* the reaction Ru(CH3C(O)CHC(CH2)O)(acac)(CO)2* → Ru(acac)(CO)2* + CH3C(O)CHC(CH2)O* on Ru(0001) precovered with 15.7 Si per nm², 1.59 nm² cell, acac: acetylacetonate: r2SCAN+rVV10//rev-vdW-DF2 (remark: the same calculation in rev-vdW-DF2 missed its lab check on clean surfaces' barriers; the search may have missed a lower arrangement of the layer; the barrier may be far too high, as the top wasn't joined to the reactant; no saddle, as the path falls straight to the products; further bonds break past the saddle) peak energy of the proposed pathway relative to the adsorbed products at infinite separation 2.47 eV
* amorphous InGaZnO4, O atom (bonded to 3 In; 3.42 Å from the defect) at an O vacancy holding one H (charge +1; as H on metal; the missing O was bonded to 3 In and 1 Zn; nearest metals Zn at 1.8 Å, In at 2.1 Å, In at 2.4 Å, In at 2.5 Å and Ga at 3.6 Å): LAK on r2SCAN geometries (remark: such values missed their lab check; a learned potential made the glass) NQCC C_Q for ¹⁷O 4.24 MHz
* interstitial H near the interface of amorphous HfO2 on amorphous InGa3Zn2O8, 6.0 Å into the amorphous HfO2 from interface 2, bonded to 1 O at charge +1, bonded to 2 Hf at charge -1: TASK (remark: one site in one model; a metastable level in HSE06; the same calculation in HSE06 missed its lab check) defect level (0/-1) above EV of a-InGa3Zn2O8 0.88 eV
* gas-phase reaction BH2(NHtBu) → BH2(NH2) + Me2C=CH2: CCSD(T)//PBE0-D3(BJ) (remark: not checked against measurements) reaction enthalpy at 298 K 67.8 kJ/mol
* loss of one H atom from adsorbed SiH2 to the surface, forming SiH* and H*, on Si-terminated CoSi2(111): harmonic transition-state theory on optB88-vdW//rev-vdW-DF2 (remark: the same calculation in rev-vdW-DF2 missed its lab check on barriers) log10 of the forward rate constant in s⁻¹ at 200 °C 3.6, log10 of the forward rate constant in s⁻¹ at 300 °C 5.2, log10 of the forward rate constant in s⁻¹ at 400 °C 6.3, log₁₀(k_−1/s⁻¹), reverse step, per site with θ = 1 for each reacting adsorbate, T = 300 °C 4.7
* methyl-terminated amorphous SiO2 with residual OH (2.8 Si-CH3 and 1.4 OH per nm²), a model of SiOCH, reaction O-H* + Ta(NtBu)(NMe2)3 → O-Ta(NHtBu)(NMe2)3* (Ta(NtBu)(NMe2)3 = (tert-butylimido)tris(dimethylamido)tantalum) at a full inhibitor layer of (dimethylamino)trimethylsilane (bound by SiMe3(NMe2) + H* → SiC3H9* + C2H7N; 0.7 per nm²), 1.45 nm² supercell: r2SCAN+rVV10 (remark: one patch of a glass that a learned potential made; the slab may have a lower form) reacting H-N distance at the transition state 1.39 Å, reacting Ta-O distance at the transition state 2.46 Å, reacting O-H distance at the transition state 1.16 Å
* diamond cubic Si, interstitial Sn diffusion, path: the lowest for long-range travel, charge +2: HSE06 E_mig 1.21 eV
* bare Mo(110) surface, reaction SiMe2(NMe2)2 → C6H17N2Si* + H* (by C-H scission; SiMe2(NMe2)2 = bis(dimethylamino)dimethylsilane), at a gas pressure of 10 Pa, in a 1.12 nm² simulation cell: transition-state theory on rev-vdW-DF2//r2SCAN+rVV10 (remark: this method missed its lab check on sticking probabilities; crowded by its periodic images; with estimated vibrations) Ea(from adsorbed state, 250 °C) in the Arrhenius rate law 0.23 eV, log10 of the first-order rate constant for reaction of the adsorbed species, in s⁻¹, at 250 °C 11.0